First-principles data

formula & symmetry & theory & result \\
\hline
NH4PH2Se2 & Cmme & HSE06 hybrid DFT & calculated bandgap energy 2.83 eV \\
AgCa₂Rh₅Si₂ & P4/mbm, no. 127 & r2SCAN meta-GGA & unscreened free-carrier plasma energy ħω_p 3.94 eV; lowest unscreened intraband plasma energy over electric-field directions 2.91 eV; first (lowest) plasmon energy 12.77 eV; localized surface plasmon resonance quality factor −ε_1/ε_2 at 633 nm 0.22; α_s (opaque sample) 43 %; daylight transmittance of a 10 nm film 28 % \\
V3As2 & P4/m & r2SCAN meta-GGA & g(E_F) 0.43 per eV per atom \\
TmCo12B6 & R-3m & r2SCAN meta-GGA & elastic modulus c11 360 GPa; elastic modulus c12 164 GPa; elastic modulus c13 129 GPa; elastic modulus c33 393 GPa; elastic modulus c44 130 GPa; elastic modulus c14 -24.2 GPa \\
La2Co2Ag & Cmmm & r2SCAN meta-GGA & logarithmic volume derivative of the magnetic moment 0.88; bulk modulus 55.8 GPa \\
CuMg₁₁Y & C2/m, no. 12 & r2SCAN meta-GGA & E_f -0.04 eV atom⁻¹ \\
SbScTi & I4/mmm, no. 139 & r2SCAN meta-GGA & modulus of elasticity in shear 49.6 GPa; elastic modulus 125 GPa; Poisson's ratio ν 0.26; ρ 5.59 g/cm3; bulk modulus 83.6 GPa; A_U 0.75 \\
Pd₂RhV & Pmmn, no. 59 & r2SCAN meta-GGA & intraband plasma frequency 3.20 eV; RMS Fermi velocity 3.20 ×10⁵ m/s; resistivity–mean free path product (ρλ) 16.8 ×10⁻¹⁶ Ω m²; lowest free-carrier plasma energy 2.22 eV; largest principal plasma frequency 3.71 eV; ρλ product along the best axis 13.0 ×10⁻¹⁶ Ω m² \\